[GGA-PBEsol] ordered In0.5Al0.5Sb (P3m1): crystal density = 5.021 g cm⁻³, ⟨dNN⟩ = 2.711 angstrom, unit-cell edge length a = 4.470 angstrom, c-axis lattice parameter = 7.366 angstrom, average Al-site bond length (4 nearest neighbors) = 2.702 angstrom
[r²SCAN] In5GaSb6 (P-4m2): crystal density = 5.560 g cm⁻³, ⟨dNN⟩ = 2.801 angstrom, unit-cell edge length a = 4.596 angstrom, c-axis lattice parameter = 19.43 angstrom, average Sb-site bond length (4 nearest neighbors) = 2.812 angstrom
[GGA-PBEsol] ScAl2 (P6/mmm): crystal density = 3.048 g cm⁻³, ⟨dNN⟩ = 2.714 angstrom, unit-cell edge length a = 4.443 angstrom, c-axis lattice parameter = 3.152 angstrom, average Al-site bond length (3 nearest neighbors) = 2.565 angstrom; vs measured: ScAl2 (Fd-3m): density 3.017 g/cm³ (X-ray density)
[r²SCAN+D3(BJ)] ordered In0.5Ga0.5I3 (C2): crystal density = 5.173 g cm⁻³, ⟨dNN⟩ = 2.812 angstrom, unit-cell edge length a = 7.146 angstrom, length of lattice vector b = 12.39 angstrom, c-axis lattice parameter = 7.233 angstrom, angle β between the conventional lattice vectors a and c = 108.5 deg
[r²SCAN] GeO4Ti (P2_1/c): crystal density = 5.176 g cm⁻³, ⟨dNN⟩ = 1.895 angstrom, unit-cell edge length a = 5.374 angstrom, length of lattice vector b = 4.491 angstrom, c-axis lattice parameter = 5.347 angstrom, angle β between the conventional lattice vectors a and c = 113.5 deg
[r²SCAN] Na2O6TeTi (Fm-3m): crystal density = 4.667 g cm⁻³, ⟨dNN⟩ = 2.064 angstrom, unit-cell edge length a = 7.673 angstrom, average Na-site bond length (12 nearest neighbors) = 2.713 angstrom
[r²SCAN] AlN4Sc2Y (P3m1): crystal density = 3.902 g cm⁻³, ⟨dNN⟩ = 2.057 angstrom, unit-cell edge length a = 3.631 angstrom, c-axis lattice parameter = 9.759 angstrom, average Y-site bond length (4 nearest neighbors) = 2.215 angstrom
[r²SCAN] Cs3F10RbSb2 (Amm2): crystal density = 4.607 g cm⁻³, ⟨dNN⟩ = 2.285 angstrom, unit-cell edge length a = 7.033 angstrom, length of lattice vector b = 6.590 angstrom, c-axis lattice parameter = 14.28 angstrom, mean Rb–neighbor distance (5 nearest neighbors) = 2.844 angstrom
[r²SCAN+rVV10] PtS3TeW (P3m1): crystal density = 8.078 g cm⁻³, ⟨dNN⟩ = 2.453 angstrom, unit-cell edge length a = 3.463 angstrom, c-axis lattice parameter = 11.93 angstrom, average W-site bond length (3 nearest neighbors) = 2.418 angstrom
[r²SCAN] Ca4Nb2O9 (P63/m): crystal density = 3.916 g cm⁻³, ⟨dNN⟩ = 2.050 angstrom, unit-cell edge length a = 5.654 angstrom, c-axis lattice parameter = 15.02 angstrom, mean first-shell distance at the Ca site = 2.559 angstrom
[GGA-PBEsol] rock salt ClK: crystal density = 2.038 g cm⁻³, ⟨dNN⟩ = 3.120 angstrom, unit-cell edge length a = 6.240 angstrom, average K-site bond length (6 nearest neighbors) = 3.120 angstrom; vs measured: density 1.99 g/cm³ (300 K), a = 6.29 Å (face-centered cubic, powder)
[r²SCAN] MgO3Sn (C2/m): crystal density = 5.379 g cm⁻³, ⟨dNN⟩ = 2.002 angstrom, unit-cell edge length a = 11.42 angstrom, length of lattice vector b = 3.177 angstrom, c-axis lattice parameter = 6.814 angstrom, angle β between the conventional lattice vectors a and c = 107.5 deg
[r²SCAN] BiLaNa2STe3 (Pm): crystal density = 5.266 g cm⁻³, ⟨dNN⟩ = 2.994 angstrom, unit-cell edge length a = 7.795 angstrom, length of lattice vector b = 4.426 angstrom, c-axis lattice parameter = 7.872 angstrom, angle β between the conventional lattice vectors a and c = 110.1 deg
[r²SCAN] Cd3Hg3Se2Te4 (C222): crystal density = 6.695 g cm⁻³, ⟨dNN⟩ = 2.756 angstrom, unit-cell edge length a = 6.441 angstrom, length of lattice vector b = 19.21 angstrom, c-axis lattice parameter = 6.443 angstrom, mean Hg–neighbor distance (4 nearest neighbors) = 2.793 angstrom
[r²SCAN+D3(BJ)] YZnAsS (R-3m): crystal density = 5.026 g cm⁻³, ⟨dNN⟩ = 2.584 angstrom, unit-cell edge length a = 4.233 angstrom, c-axis lattice parameter = 33.38 angstrom, average As-site bond length (4 nearest neighbors) = 2.554 angstrom
[r²SCAN] Bi3HfHgLa (P2_1/m): crystal density = 10.75 g cm⁻³, ⟨dNN⟩ = 3.039 angstrom, unit-cell edge length a = 8.436 angstrom, length of lattice vector b = 4.335 angstrom, c-axis lattice parameter = 9.968 angstrom, angle β between the conventional lattice vectors a and c = 104.0 deg